Relaxed structures from a DFT study of the gas-phase ligand exchange Sb(N(CH3)2)3 + Zn(C2H5)2 → Sb(N(CH3)2)2(C2H5) + Zn(N(CH3)2)(C2H5)

They can include metastable forms and fragments. Learned potentials proposed many of the starting structures.

A free molecule (6 C, 17 H, 2 N and 1 Sb atoms, singlet), relaxed in ωB97X-D3(BJ):
26
pbc="F F F"
Sb 0.874 -0.763 -0.571
C 0.907 -1.31 1.494
H 0.46 -0.516 2.11
H 1.973 -1.355 1.771
C 0.214 -2.652 1.727
H 0.271 -2.962 2.784
H 0.673 -3.453 1.125
H -0.849 -2.606 1.445
C 0.809 2.047 0.615
H -0.061 2.557 0.152
H 1.503 2.835 0.966
H 0.449 1.51 1.503
N 1.484 1.148 -0.298
C 1.971 1.835 -1.48
H 2.463 1.126 -2.164
H 1.166 2.35 -2.047
H 2.719 2.603 -1.204
C -1.698 -0.541 -2.039
H -1.039 -1.03 -2.775
H -2.684 -1.041 -2.093
H -1.845 0.511 -2.362
N -1.139 -0.651 -0.706
C -1.975 -0.033 0.3
H -2.972 -0.514 0.323
H -2.137 1.05 0.121
H -1.535 -0.145 1.301

The products' complex (10 C, 28 H, 3 N, 1 Sb and 1 Zn atoms, singlet), relaxed in ωB97X-D3(BJ):
43
pbc="F F F"
Sb -0.959 -0.992 0.078
C -1.957 1.621 -2.048
H -1.965 2.181 -3.006
H -1.791 2.355 -1.243
H -2.978 1.205 -1.914
N -0.951 0.575 -2.02
C -1.181 -0.35 -3.116
H -0.423 -1.149 -3.128
H -1.154 0.145 -4.109
H -2.17 -0.847 -3.026
C 1.973 -0.44 0.748
H 2.041 -1.302 1.433
H 2.99 -0.194 0.394
H 1.599 0.426 1.31
N 1.105 -0.726 -0.397
C 1.614 -1.909 -1.097
H 1.644 -2.791 -0.429
H 0.977 -2.157 -1.958
H 2.639 -1.73 -1.467
C -0.108 -1.782 3.059
H 0.844 -2.312 3.274
H 0.093 -0.706 3.145
H -0.813 -2.052 3.871
N -0.642 -2.123 1.763
C -0.897 -3.542 1.638
H -1.348 -3.769 0.657
H -1.598 -3.904 2.417
H 0.029 -4.149 1.727
Zn 0.873 1.03 -1.563
C 2.29 2.398 -1.461
H 3.275 1.9 -1.398
H 2.316 2.991 -2.391
C 2.116 3.341 -0.258
H 1.16 3.891 -0.303
H 2.119 2.794 0.701
H 2.917 4.1 -0.191
C -1.109 0.852 1.155
H -0.722 1.669 0.527
H -0.466 0.806 2.044
C -2.56 1.113 1.565
H -2.66 2.047 2.141
H -3.221 1.192 0.687
H -2.944 0.293 2.193

The reactants' complex (10 C, 28 H, 3 N, 1 Sb and 1 Zn atoms, singlet), relaxed in ωB97X-D3(BJ):
43
pbc="F F F"
Sb -1.064 1.093 0.845
C -2.428 -0.35 3.016
H -2.989 -1.257 3.303
H -1.386 -0.493 3.341
H -2.852 0.498 3.593
N -2.49 -0.152 1.576
C -3.839 0.16 1.131
H -4.29 1.019 1.67
H -3.847 0.394 0.056
H -4.504 -0.71 1.284
C -1.502 1.54 -2.058
H -1.073 1.276 -3.041
H -1.032 2.481 -1.737
H -2.587 1.714 -2.197
N -1.232 0.481 -1.091
C -1.858 -0.782 -1.465
H -2.94 -0.664 -1.665
H -1.381 -1.18 -2.376
H -1.741 -1.523 -0.667
C 1.592 0.436 2.002
H 2.55 -0.043 1.732
H 1.443 0.306 3.091
H 1.689 1.51 1.784
N 0.505 -0.145 1.22
C 0.339 -1.57 1.48
H -0.556 -1.953 0.976
H 0.241 -1.785 2.56
H 1.212 -2.123 1.097
Zn 1.1 0.174 -1.07
C 1.732 2.084 -1.049
H 1.218 2.725 -0.304
H 1.464 2.531 -2.026
C 3.252 2.212 -0.855
H 3.58 1.81 0.12
H 3.803 1.643 -1.623
H 3.615 3.256 -0.906
C 1.464 -1.652 -1.779
H 1.298 -1.657 -2.873
H 0.741 -2.385 -1.377
C 2.895 -2.137 -1.493
H 3.649 -1.459 -1.929
H 3.105 -3.148 -1.891
H 3.108 -2.176 -0.409
